Task: estimate the r2SCAN result for an O atom (bonded to 2 In, 1 Ga and 1 Zn; 3.70 Å from the defect) at interstitial H (charge +1; as a hydroxyl; nearest metals Zn at 2.5 Å, Zn at 2.5 Å, In at 2.6 Å, In at 2.8 Å and In at 3.1 Å) in glassy InGaZnO4 (remark: such values missed their lab check; a learned potential made the glass; includes a lasting rearrangement of the glass).
Answer: ¹⁷O quadrupole coupling C_Q (eQV_zz/h) 1.80 MHz and quadrupolar asymmetry parameter ηQ 0.63